DFT results

| formula | space group | system | theory | result |
|---|---|---|---|---|
| SrMgH4 | Cmc21, No. 36 | (010) slab, 19.9 Å thin film | r2SCAN | surface formation energy 0.39 J m-2 |
| LiScPdSn | F-43m, No. 216 | - | HSE06 | calculated energy band gap 0.60 eV |
| ordered In0.8Al0.2P0.6Sb0.4 | Imm2, No. 44 | - | HSE06 | calculated energy band gap 0.71 eV |
| tetragonal strontium titanate | I4/mcm, No. 140 | W_Sr, 1 in every 8 substituted | PBEsol | substitution energy E_sub 8.75 eV |
| MgZn5O6 | C2/m, No. 12 | (100) slab, 19.1 Å thin film | LDA | electron affinity χ 4.43 eV |
| Ga7P5As2 | Imm2, No. 44 | Pb_Ga (site 4 of 4), 1 in every 14 substituted | r2SCAN | lattice parameter along the a axis 3.919 Å; b-axis length 27.85 Å; lattice parameter c 5.536 Å; ⟨dNN⟩ (dopant site, 4-fold coordination) 2.718 Å; atomic volume change ΔΩ/Ω0 3.081 % |
| ordered LaPtSb0.5P0.5 | P3m1, No. 156 | (11-20) slab, 6.6 Å thin film | r2SCAN | surface formation energy 1.07 J m-2 |
| Hf6CoPd2 | Amm2, No. 38 | - | r2SCAN | lattice parameter along the a axis 3.319 Å; b-axis length 13.92 Å; lattice parameter c 7.432 Å; crystal density 12.99 g/cc; mean nearest-neighbour (NN) spacing 2.655 Å; shortest nearest-neighbor distance 2.512 Å |